DD-r²SCANH with spin-orbit coupling run on InVO4 (Cmcm) finished: calculated bandgap = 5.85 eV